DFT results

1. Lu₂Mg (P6₃/mmc), lattice parameters set to Lu₂In values: r²SCAN+SOC density of states within about 0.2 eV of the Fermi level 1.054 states/eV per atom
2. Co2MnSn (Fm-3m): rMS-RPBEl density of states within about 0.2 eV of the Fermi level 0.386 states/eV per atom, mean Fermi velocity 4.977 10⁵ m/s, spin polarisation near the Fermi level 56.26 %, largest spin moment on one atom 3.344 μB; vs experiment: ordered moment 3.6 μB (L2_1, for Mn)
3. Zr₂ZnAl (Pmmm): GGA-PBEsol density of states within about 0.2 eV of the Fermi level 0.700 states/eV per atom, mean Fermi velocity 3.570 10⁵ m/s, shear modulus (Hill average) 44.61 GPa, Young's modulus (Hill average) 117.9 GPa, Drude plasma energy (mean over directions) 4.156 eV, resistivity times mean free path, ρλ (mean over directions) 12.58 10⁻¹⁶ Ω m²
4. PdPtBr₆ (R-3): HSE density of states within about 0.2 eV of the Fermi level 0.622 states/eV per atom
5. LaHfN₂ (R-3m): GGA-PBEsol density of states within about 0.2 eV of the Fermi level 0.266 states/eV per atom, mean Fermi velocity 7.206 10⁵ m/s, shear modulus (Hill average) 126.7 GPa, Young's modulus (Hill average) 313.2 GPa, elastic constant C11 343.3 GPa, elastic constant C12 88.30 GPa
6. Zr₂SiAsTe₂ (P-4m2), +2.25% (001) biaxial strain, out-of-plane dimension fixed: r²SCAN+rVV10 density of states within about 0.2 eV of the Fermi level 0.223 states/eV per atom, energy relative to the unstrained cell 14.12 meV/atom, mean in-plane stress, positive in tension 4.153 GPa
7. Hf₃S₂Se₂Te₂ (P3m1): r²SCAN+rVV10+SOC density of states within about 0.2 eV of the Fermi level 0.176 states/eV per atom
8. CaAgMgSi₂ (I-4m2): HISS density of states within about 0.2 eV of the Fermi level 0.153 states/eV per atom, shear modulus (Hill average) 48.29 GPa, Young's modulus (Hill average) 117.0 GPa, elastic constant C11 122.6 GPa, elastic constant C12 33.56 GPa, elastic constant C13 36.34 GPa
9. Zr₂Zn₂GaSn (P-6m2): DFT-LDA density of states within about 0.2 eV of the Fermi level 0.313 states/eV per atom
10. In₂B₃As₂Sb₃ (R3m): GGA-PBEsol density of states within about 0.2 eV of the Fermi level 0.197 states/eV per atom
11. La₂GaAl₂Ge (P-6m2): HISS+SOC density of states within about 0.2 eV of the Fermi level 0.353 states/eV per atom, shear modulus (Hill average) 63.10 GPa, Young's modulus (Hill average) 148.6 GPa, elastic constant C11 178.9 GPa, elastic constant C12 42.90 GPa, elastic constant C13 38.81 GPa
12. Au3Cu (Cmmm): WC density of states within about 0.2 eV of the Fermi level 0.303 states/eV per atom, mean Fermi velocity 10.60 10⁵ m/s
13. ScInZr₂C₄ (Cmmm), lattice parameters set to ScInZr₂N₄ values: rMS-RPBEl density of states within about 0.2 eV of the Fermi level 0.493 states/eV per atom
14. Mo₄N₃ (R-3m): HSE density of states within about 0.2 eV of the Fermi level 0.455 states/eV per atom
15. WNi₂ (Immm): rev-vdW-DF2 density of states within about 0.2 eV of the Fermi level 0.605 states/eV per atom, mean Fermi velocity 4.159 10⁵ m/s
16. Sr₂Pt₂Al (Immm): GGA-PBEsol density of states within about 0.2 eV of the Fermi level 0.457 states/eV per atom, Drude plasma energy (mean over directions) 4.020 eV, resistivity times mean free path, ρλ (mean over directions) 18.69 10⁻¹⁶ Ω m²
17. AlGa₃N₃As (Cm): GGA-PBEsol density of states within about 0.2 eV of the Fermi level 0.081 states/eV per atom
18. Hf2Sn (I4/mmm): r²SCAN density of states within about 0.2 eV of the Fermi level 0.455 states/eV per atom, mean Fermi velocity 3.516 10⁵ m/s
19. VPd₂Zn (P4/mmm): BLYP density of states within about 0.2 eV of the Fermi level 0.749 states/eV per atom, mean Fermi velocity 3.559 10⁵ m/s
20. Rh₂CdHg₃ (Cmmm), -3% uniaxial deformation along [010]: HSE density of states within about 0.2 eV of the Fermi level 0.267 states/eV per atom, energy relative to the unstrained cell 4.943 meV/atom, uniaxial stress, positive in tension -2.657 GPa
21. PtPd2 (Cmcm), -4.5% uniaxial strain along [001]: r²SCAN-L density of states within about 0.2 eV of the Fermi level 1.878 states/eV per atom, energy relative to the unstrained cell 5.030 meV/atom, uniaxial stress, positive in tension -2.199 GPa
22. MoAuAl (I4mm), on the lattice of NbAuAl: GGA-PBEsol density of states within about 0.2 eV of the Fermi level 0.938 states/eV per atom, mean Fermi velocity 2.951 10⁵ m/s, Drude plasma energy (mean over directions) 4.159 eV, Drude plasma energy (in the basal plane) 4.664 eV, Drude plasma energy (along c) 2.896 eV, resistivity times mean free path, ρλ (mean over directions) 10.63 10⁻¹⁶ Ω m²
23. AlW3 (P4/mmm): OFR2 density of states within about 0.2 eV of the Fermi level 0.789 states/eV per atom, mean Fermi velocity 4.731 10⁵ m/s
24. CaNiCu₄ (P-6m2): BLYP density of states within about 0.2 eV of the Fermi level 0.386 states/eV per atom
25. BaGe₂ (barium digermanide) (P-3m1): GAM density of states within about 0.2 eV of the Fermi level 0.141 states/eV per atom
26. Pt2IrCu3 (P4/mmm): HSE density of states within about 0.2 eV of the Fermi level 0.745 states/eV per atom
27. HfTiSi2 (Pmn21): LAK density of states within about 0.2 eV of the Fermi level 0.236 states/eV per atom
28. Ti₂GaGe₃ (Amm2), +2.4% (001) biaxial strain, out-of-plane dimension fixed: GGA-PBEsol density of states within about 0.2 eV of the Fermi level 0.348 states/eV per atom, energy relative to the unstrained cell 17.65 meV/atom, mean in-plane stress, positive in tension 7.066 GPa
29. NbAu₃ (Pmmn): r²SCAN-L density of states within about 0.2 eV of the Fermi level 0.368 states/eV per atom
30. Ca₂Sn₂AsP (P4mm): HSE density of states within about 0.2 eV of the Fermi level 0.201 states/eV per atom
31. W3Ge (P4/mmm), on the lattice of V3Ge: WC density of states within about 0.2 eV of the Fermi level 0.660 states/eV per atom, mean Fermi velocity 5.384 10⁵ m/s
32. BaMg₃La₂ (P4/mmm): r²SCAN+D3(BJ)-ATM+SOC density of states within about 0.2 eV of the Fermi level 0.903 states/eV per atom